crystal & symmetry & system & theory & result \\
\hline
In$_{3}$IrY$_{3}$Si$_{2}$ & P-62m & 193Ir nuclear gamma resonance (NGR) spectrum & DFT (r2SCAN) & quadrupole splitting ΔE$_{Q}$ of Ir 1.10 mm/s; Ir-site V$_{zz}$ 7.14 ×10²¹ V/m²; asymmetry parameter η of the Ir EFG tensor 0.00 \\
tetragonal scheelite bismuth orthovanadate & - & vanadium-on-bismuth antisite & r2SCAN with HSE06 band edges & zero-phonon line energy E$_{ZPL}$ for capture of an electron by the defect with charge +1 1.65 eV; relaxation energy for electron capture in charge state +1 0.93 eV; average vibrational quantum for electron capture by a centre of charge +1 61 meV; configuration-coordinate crossing-point barrier for electron capture by the +1 charge state 0.14 eV; luminescence band maximum for radiative capture of an electron by the defect with charge +1 0.73 eV; luminescence band width at 300 K for capture of an electron by the defect with charge +1 0.62 eV \\
HfSe$_{3}$(001) (P2$_{1}$/m)/BaAu$_{2}$P$_{4}$(001) (Fddd) interface & - & - & r2SCAN+rVV10 with HSE06 band edges & valence-band edge of HfSe$_{3}$ above that of BaAu$_{2}$P$_{4}$ -0.17 eV; conduction-band edge of HfSe$_{3}$ above that of BaAu$_{2}$P$_{4}$ -0.11 eV \\
ScAl$_{3}$N$_{4}$(010) (Cm) [wurtzite (11-20)]/Bi$_{2}$O$_{2}$Se(112) (I4/mmm) interface & - & - & r2SCAN+rVV10 with HSE06 band edges & conduction-band edge of ScAl$_{3}$N$_{4}$ above that of Bi$_{2}$O$_{2}$Se 3.28 eV \\